DFT results

With r²SCAN+rVV10, we obtain for As2 Ba2 Ge1 [P21/c] a calculated minimum direct energy gap of 0.91 eV. Calculations on Pt2Mo-type MoNi2 with DFT (PBEsol) yield an atomic volume of 11.9 Å³/atom. Calculations on the (011) surface of Zr3PtC [Cmcm] with r²SCAN+rVV10 yield a surface energy σ of 2.11 J/m². With r2SCAN meta-GGA, we obtain for In3 Tm5 [P63/mcm] (remark: 4f moments left out) a magnetization M of 0.00 μ_B/atom. Calculations on TlGaTe2 [I4/mcm] with G0W0@r²SCAN (with r²SCAN's spin-orbit coupling added) yield a calculated spin-orbit-corrected G0W0 minimum direct gap of 1.06 eV and a calculated energy of the minimum direct gap above E_g in G₀W₀ with SO coupling of 0.00 eV. With r2SCAN meta-GGA, we obtain for Ca1 O8 V2 Zr1 [I-4m2] a formation energy from the elements of -3.08 eV per atom. Calculations on Mg1 Pd5 Te1 [P4/mmm] with r2SCAN meta-GGA yield an atomic volume of 16.9 Å³/atom. With HSE06 hybrid DFT, we obtain for Cu1 Mg2 Nb2 O8 [C2/c] a calculated minimum direct energy gap of 3.89 eV. With r2SCAN meta-GGA, we obtain for Al1 Au1 Zn1 [Fddd] an atomic volume of 18.1 Å³/atom. With r2SCAN meta-GGA, we obtain for Mg1 O48 Sr7 Ta16 (0 0 1) [Cm] a surface energy σ of 1.30 J/m². With r²SCAN+rVV10, against HSE06's band edges, we obtain for interstitial Co in Sb2AsS2 [C2/m] a donor ionization energy of 0.09 eV, an acceptor level position above E_v of 0.61 eV and a depth ΔE of the deepest defect level from the closer of E_c and E_v of 0.09 eV. With RPBE, we obtain for the (100) surface of rock-salt SrTe [Fm-3m] an E_ad of H using RPBE of 1.76 eV. With r2SCAN meta-GGA, we obtain for Ca1 Ga2 O8 Si2 [C2/c] a formation energy from the elements of -2.74 eV per atom. With r²SCAN+rVV10, we obtain for the (101) surface of Sc5S7 [C2/m] an E_vac − E_F of 4.43 eV. Calculations on Ag1 Ca3 Cu1 [P21/m] with r²SCAN+rVV10 yield a compression modulus of 33 GPa. Calculations on Mg15 S32 Sn1 Zn16 [I-4m2] with r²SCANh yield a calculated bandgap of 2.11 eV. With r2SCAN meta-GGA, we obtain for GaSbO2 [P63/mmc] a formation energy from the elements of -1.40 eV per atom. With r2SCAN meta-GGA, we obtain for Ge2 La1 Mg6 (01-13) [P-3m1] (remark: on (01−13), next to Ge, La and Mg) an E_FS(H2 dissociation, adjacent fragments, r²SCAN) of 0.21 eV. Calculations on Al2 S2 Se2 Zn1 (1 0 0) [C2] with r2SCAN meta-GGA yield a surface energy σ of 0.60 J/m². With G0W0@r²SCAN (with r²SCAN's spin-orbit coupling added), we obtain for SrBe3O4 [P-62c] a calculated spin-orbit-corrected G0W0 minimum direct gap of 6.78 eV and a calculated energy of the minimum direct gap above E_g in G₀W₀ with SO coupling of 0.00 eV. Calculations on HgGe15Si16S48 [P1] with r²SCAN+D4 yield an atomic volume of 23.4 Å³/atom. With the study of doping limits (r²SCAN+rVV10, against HSE06's band edges), we obtain for Ga2 O6 Se1 [P42/mnm] a p-type doping limit above the VBM of 0.60 eV and an upper limit of the Fermi level under n-type doping, measured down from the CBM of -0.31 eV. With r2SCAN meta-GGA, we obtain for Ag2 Mg3 [I4/mmm] an atomic volume of 18.8 Å³/atom. Calculations on Cs3 O8 Sc1 V2 (0001) [P-3m1] (atoms: as cut) with band alignment in G0W0 (on r²SCAN's bands) yield a quasiparticle ionisation energy (IE) from G_0W_0 of 5.83 eV and an EA (G0W0) of 0.30 eV.